DFT results

Si-terminated PtSi(011) with one Pt atom 1.0 Å below the surface replaced by Hf, axis convention b < a < c by rev-vdW-DF2 (remark: this method missed its lab check on pure metals) -> substitution energy of Hf for Pt relative to bulk Hf and bulk Pt 0.73 eV, energy change on moving the impurity to this site from an equivalent site 4.0 Å below the surface 0.06 eV
oxidation of the Ge-H bond in the SiGe cluster model Ge(SiH3)2F-H by aqueous peracetic acid, 3 additional explicit water molecules, 1 M etchant, stepwise oxidation by PBE0-D3(BJ)/SMD//B3LYP-D4 (remark: this method missed its lab check) -> G_rel of the reactant complex (RC) at 25 °C, with the infinitely separated reactants set to zero 22.4 kJ/mol, ΔG_IM relative to the sum of the isolated reactants (adduct intermediate, T = 25 °C) 24.7 kJ/mol, Gibbs energy of the second transition state relative to the separated reactants (Ge-O forms, H-O forms, Ge-H breaks and O-O breaks, 25 °C) 99.8 kJ/mol, product-complex free energy at 25 °C, referenced to the free reactants -363.1 kJ/mol
reaction Al(CH3)2(Cp)* → Al(CH3)(Cp)* + CH3* on Al/Co-terminated CoAl(110) by harmonic transition-state theory on rev-vdW-DF2 (remark: this method missed its lab check on barriers; no saddle, as the path falls straight to the products) -> log10(k_f/s⁻¹) at 200 °C 13.0, log10(k_f/s⁻¹) at 300 °C 13.1, log10(k_f/s⁻¹) at 400 °C 13.1, 300 °C reverse rate constant per site at unit coverages, log10(k/s⁻¹) 0.7, log10 of the reactive sticking coefficient at 300 °C 0.0
anatase TiO2 with 2 La for Ti and 1 O vacancy in 12 formula units, lowest arrangement found, stress-free, space group P1, the ideal anatase cell's axes a ≤ b, single domain at 0 K and fixed strain by PBEsol (remark: the same calculation in r2SCAN+rVV10 missed its lab check; the anatase cell is partly reconstructed) -> differential permittivity along a averaged over fields from −1 to +1 MV/cm 35.1, induced dipole moment per unit volume along a at 1 MV/cm (stiffer bias polarity) 3.01 μC/cm2, energy-storage density W at E = 1 MV/cm (E ∥ a, stiffer sense) 1.50 J/cm³, polarization change ΔP along a under 1 MV/cm applied in the dielectrically softer sense 3.03 μC/cm2, ESD at 1 MV/cm along a (softer bias polarity) 1.52 J/cm³
bixbyite In2O3 (Ia-3), Na on In's site, charge -1, spin 1/2, on the In site with 6 O at a mean 2.18 Å, about C1 symmetry, nucleus: Na with 6 O at 2.29 to 2.48 Å, part of the defect, 2.48 Å from the atom with the most spin by DD-PBE0 on HSE06 geometries (remark: this charge is never the stable one) -> ²³Na NQCC 3.35 MHz, site spin magnetisation (Voronoi-cell integration) 0.002 electrons
a-SiO2 (4.1 OH/nm²), reaction O-H* + HfCp(NMe2)3 → O-Hf(C5H5)(NMe2)2* + HNMe2 (HfCp(NMe2)3 = (cyclopentadienyl)tris(dimethylamido)hafnium) at a full inhibitor layer of bis(dimethylamino)dimethylsilane (bound by SiMe2(NMe2)2 + H* → SiC4H12N* + C2H7N; 2.1 per nm²), less one molecule per cell,, in-plane cell area 1.45 nm², pressure of the gas 10 Pa by transition-state theory on optB88-vdW//r²SCAN+rVV10 (remark: not checked against measurements; one patch of a glass that a learned potential made; the reference layer relaxed to a lower form; the slab has a lower form; with estimated vibrations) -> Arrhenius activation energy for reaction from the adsorbed state (250 °C) 0.09 eV, log10 of the first-order rate constant for reaction of the adsorbed species, in s⁻¹, at 250 °C 11.4, log k_b (base 10, backward reaction, s⁻¹) at 250 °C 5.3, lg of the reactive collision probability at the surface at 250 °C 0.0
CHNC adsorbed on Rh(111) by rev-vdW-DF2 -> net atoms-in-molecules (AIM) charge of the adsorbate -0.51 e, work-function difference between the surface with and without the adsorbate, one adsorbate per 1.01 nm² -0.05 eV, ω_max of the adsorbate (harmonic) 2980 cm⁻¹
WSi2 (I4/mmm), freestanding nanowire (growth direction [110], diameter 0.48 nm), 6 atoms/cell, cell formula W2Si4, 300 K, I ∥ wire axis by RPBE on rescaled r²SCAN geometries (remark: not checked against measurements; partly reconstructed from the ideal cut; run without spin, though it may be magnetic) -> G_ball (ΔE_F = -0.2 eV) 2.67 G₀, G_ball (ΔE_F = -0.1 eV) 2.09 G₀, G_ball (ΔE_F = +0.1 eV) 1.22 G₀, G_ball (ΔE_F = +0.2 eV) 2.90 G₀
1 ML H(fcc)/Ru(0001), reaction SiMe3(NMe2) → SiMe3* + NMe2* (SiMe3(NMe2) = (dimethylamino)trimethylsilane), simulation cell cross-section 1.01 nm² by optB88-vdW//r²SCAN+rVV10 (remark: r2SCAN+rVV10 missed its lab check on barriers) -> activation barrier from the adsorbed state 2.31 eV, ΔE‡ relative to the separated reactants 1.54 eV
Σ83 (735)[11-2] symmetric tilt grain boundary in CsCl-type IrAl by PBEsol (remark: not checked against measurements) -> GB energy 1.489 J/m²
pair of neutral Y and W atoms in vacuum, lowest-lying state found, classical elastic scattering, repulsive part of the interaction, vs. relative kinetic energy by scalar-relativistic ωB97M-V (remark: not checked against measurements) -> elastic momentum-transfer cross section Q_m at 100 eV 4.90 Å², elastic momentum-transfer cross section Q_m at 300 eV 3.23 Å², elastic momentum-transfer cross section Q_m at 1000 eV 1.87 Å², elastic momentum-transfer cross section Q_m at 3000 eV 1.03 Å²
hydroxylated hexagonal La2O3(0001), with 10.0 OH per nm², band of the bend of OH bonded to two La (the higher in wavenumber of 2 such; one mode per cell), 1.2 nm² cell by rev-vdW-DF2 (remark: not checked against measurements; one of several forms of this termination) -> infrared band strength per cell for out-of-plane polarisation 1.1 km/mol
Nb-segregated Mo(110)/wz-AlN(000-1) coincidence interface, N-terminated, substituting on the most open Mo site, one solute atom per 0.84 nm², matched at 6:5 surface cells, rotated by 19.5°, AlN strained by 1.4% and -0.6% by r²SCAN (remark: not checked against measurements; an idealized interface, with no sites tried inside the AlN) -> E_seg vs. substitutional solute in bulk Mo (E_seg < 0: segregation favored) 0.09 eV
AlSb (F-43m), γ-line for a rigid shift of 1/2[1-10] on the (110) plane by r²SCAN (remark: not checked against measurements) -> γ_usf with in-plane atomic positions held fixed and relaxation along the plane normal 1314 mJ/m², normalised shear displacement at the peak of the γ-line, out-of-plane relaxation only 0.5, maximum restoring stress, relaxation along the plane normal only 9.88 GPa
As2Se3 (C2/m), interstitial C, in the growth that favours it most, with chemical potentials relative to the elements of 0 eV for C by r²SCAN+rVV10 with HSE06 band edges (remark: a lower state may be missing; the defect may not keep this charge in a larger cell; not checked against measurements) -> formation energy E_f of the defect with charge +3 for a Fermi level at the top of the valence band 2.48 eV
YMgZn (P-62m), cell and coordinates from the r²SCAN meta-GGA by r²SCAN + spin-orbit coupling + Boltzmann transport with a constant mean free path (remark: the same calculation in r2SCAN missed its lab check; so anisotropic that a polycrystal's value can lie far from the mean) -> apparent carrier density 1/(e·abs(⟨R_H⟩)) at 295 K 1.47 ×10²² cm⁻³, μ_H(295 K) per nm of mean free path 2.56 cm²/(V s)
gas-phase EI fragmentation MoSCl2 + e⁻ → [MoSCl]⁺ + Cl + 2e⁻ by r²SCAN-D4//ωB97X-D3(BJ) (remark: not checked against measurements) -> minimum energy thermochemically required for the reaction at 0 K 12.47 eV
attack of HF(aq) that breaks the Si–N bond of Si(OH)3-NHSi(OH)3 (a cluster representing silicon nitride), 3 extra explicit H2O, [etchant] = 1 M, associative pathway by r²SCAN-D4/SMD//B3LYP-D4 (remark: this method missed its lab check; the change with temperature is unreliable; ωB97M-V's Si-N barriers are far below those from measured etch rates) -> log₁₀(k_TST/s⁻¹) per bond (80 °C, [etchant] = 1 M) 6.0
a free-standing (011) film of 8 cation layers cut from monoclinic (P21/c) ZrO2, in-plane lattice relaxed, with areas as cut, bare by one-shot HSE06 on r²SCAN+rVV10 orbitals and geometries (remark: not checked against measurements; the k-mesh can miss a band edge) -> VBM depth below the mean vacuum level of the two faces 7.23 eV, depth of the conduction band minimum below the vacuum level, averaged over both faces 1.77 eV, theoretical band-gap energy (counting any surface states) 5.46 eV
aqueous-phase hydrolysis of the Si-Ge linkage by water in the Si(GeH3)2F-GeH3 cluster representing SiGe, associative mechanism, in pure water, 3 extra water molecules treated explicitly by ωB97M-V/C-PCM//B3LYP-D4 (remark: this method missed its lab check; the change with temperature is unreliable; ωB97M-V's barriers for Ge and SiGe are far above those from measured etch rates) -> log10 of the pseudo-first-order Eyring rate constant per bond in s⁻¹ at 80 °C in pure water -2.4, log10 of the pseudo-first-order Eyring rate constant per bond in s⁻¹ at 160 °C in pure water -1.1
amorphous In-Ga-Zn oxide (In:Ga:Zn = 2:2:1), H atom (neighbours Zn at 1.66 Å (which has 4 O), Ga at 1.92 Å (4 O); nearest O at 2.10 and 2.51 Å) with the most spin in its sphere at interstitial H (charge 0; as H on metal; nearest metals Zn at 1.7 Å, Ga at 1.9 Å, In at 2.9 Å, Ga at 3.1 Å and In at 3.1 Å) by HSE06 on r²SCAN geometries (remark: a learned potential made the glass; the structure isn't a minimum in HSE06; this form is never the stable one in HSE06) -> s-projected atomic spin population (PAW sphere) 0.198 electrons
CO2 on O-precovered W(110) (half monolayer, threefold hollows, 2×1 periodicity), not dissociated, surface concentration 0.88E14 cm-2 by r²SCAN+rVV10 (remark: a lower site may have been missed) -> energy cost of deforming the surface to its adsorbed geometry 0.25 eV, adsorbate deformation energy 4.55 eV, adsorbate-slab interaction energy, excluding deformation energies -5.50 eV, ΔE_c,nl on adsorption (nonlocal dispersion term) -0.29 eV, change in vibrational zero-point energy (ZPE) due to adsorption -0.02 eV, ω_max of the adsorbate (harmonic) 1795 cm⁻¹
Cu2Cd Laves phase (P63/mmc), monocrystalline with (10-10) top facet, current flow in the plane of that facet and normal to [-12-10], zero surface specularity by r²SCAN + a Boltzmann size-effect model (remark: not checked against measurements; its bulk resistivity comes from a calculation that missed its lab check) -> thin-film resistivity at 295 K and 5 nm thickness 17.5 micro-ohm cm, thin-film resistivity at 295 K and 10 nm thickness 13.3 micro-ohm cm, thin-film resistivity at 295 K and 20 nm thickness 10.8 micro-ohm cm
gaseous TaF2Cl3, name: trichlorodifluorotantalum by ωB97M-V//ωB97X-D3(BJ) -> Cl 3p AO contribution to the ionized MO (vertical ionization) 85 %, F 2p AO contribution to the ionized MO (vertical ionization) 13 %, RMS radius of the orbital vacated by vertical ionization 1.5 Å